Calculated properties

We ran HSE06 hybrid DFT on LiI in P63/mmc and found that its computed band-gap energy is 5.25 eV. Experiment gives LiI (rock salt, Fm-3m) a band gap of 6.1 eV (mostly low-temperature values).

When InV3O8 in C2/c, #15 is calculated with r²SCAN+U, the mass per unit volume is 4.30 g/cm³ and the formation energy ΔEcp relative to the most competing phases is 17 meV/atom.

When the (110) surface of Mn2TiSn in Fm-3m is calculated with r2SCAN meta-GGA, the E_vac − EF is 4.16 eV.

We ran r²SCAN+rVV10 on Li2CoH2 in I4/mmm, #139 and found that its computed band-gap energy is 0.00 eV.

When Cu11O8(AsO4)2 in P-1, #2 is calculated with r²SCANh, the E_form is -0.92 eV per atom.

We ran r2SCAN meta-GGA on Ta2V4InSn in P4/mmm and found that its net magnetic moment μ is 0.00 μB per atom.

We ran r2SCAN meta-GGA on the (100) surface of Y4MgIrSi2 in I4/mcm and found that its surface formation energy is 1.20 J m-2.

When the (21-31) surface of Ti3V2Os3 in R-3m is calculated with r2SCAN meta-GGA, the surface formation energy is 3.11 J m-2.